Computed values

Formula	System	Method	Remark	Result
interfacial In occupying an Ge-or-Si site in the NiSi₀.₅Ge₀.₅(010)/Si₀.₅Ge₀.₅(001) contact	at a coverage of 1.62 × 10¹⁴ atoms cm⁻²	DFT-HSE06	an idealized interface; the same calculation in r2SCAN failed its lab check	E_rel (Si site, Si₀.₅Ge₀.₅ interior, main interface site = 0) 1.14 eV; relative energy (substituting for Ge in atomic layer 3 of Si₀.₅Ge₀.₅, vs. main interface site) 0.88 eV; relative energy E_rel at the germanium site in the 1st atomic plane of Si₀.₅Ge₀.₅ (main interface site taken as zero) 0.11 eV; relative energy (substituting for Ge in atomic layer 3 of NiSi₀.₅Ge₀.₅, vs. main interface site) 0.00 eV; E_rel (Ge site, NiSi₀.₅Ge₀.₅ interior, main interface site = 0) 0.20 eV
monolayer h-BN/Tl (101̄0) interface	-	r2SCAN+rVV10 with HSE06 band edges	-	electron injection barrier 2.272 eV; hole injection barrier 3.349 eV
crystalline ZrAlN₂/HfO₂ interface, interfacial oxygen 4.5 nm⁻²	-	DFT-r2SCAN	a learned potential made the glass; this method failed its lab check	metal gate effective work function 3.715 eV
amorphous Ta2O5 on monolayer MoTe2	-	DFT-r2SCAN	a learned potential made the glass; this method failed its lab check	mass density of the insulator 6.855 g/cm³; optical permittivity of the dielectric 3.909
Fe₂B–4H-SiC (0001) interface	-	r2SCAN with HSE06 band edges	this method failed its lab check	electron injection barrier 1.30 eV; hole injection barrier 1.84 eV
Mo0.5W0.5Se2 on GaS	-	r2SCAN+rVV10	-	binding energy per unit area 14.80 meV Å⁻²; interface spacing 3.526 Å; interface dipole Δ 0.028 eV
tetragonal PrOBr (001) on an orthorhombic Sr₃As₄ (110) substrate	-	r2SCAN+rVV10	-	ideal work of separation 0.41 J m-2; shortest interatomic distance across the interface 3.05 Å; interface dipole Δ 0.60 eV
hexagonal NbN (101̄0) on a monoclinic Al₂O₃ (100) substrate	-	r2SCAN+rVV10	this method failed a lab check: work of separation	ideal work of separation 1.95 J m-2
Ni₂Si–Ge (110) interface	-	DFT-r2SCAN	-	interfacial energy 1.16 J m-2
monoclinic As₂S₃ (010) on a tetragonal Cu₂ZnSiTe₄ (110) substrate	-	r2SCAN+rVV10	-	ideal work of separation 0.39 J m-2; shortest interatomic distance across the interface 2.28 Å; interface dipole Δ -0.42 eV
F-43m GaAs(110) on I41/amd HfSiO4(101)	-	r2SCAN+rVV10	-	ideal work of separation 0.53 J m-2; shortest interatomic distance across the interface 1.98 Å; interface dipole Δ 0.44 eV
PdCoO₂–AlN (101̄0) interface	-	DFT-r2SCAN	-	interfacial energy -1.73 J m-2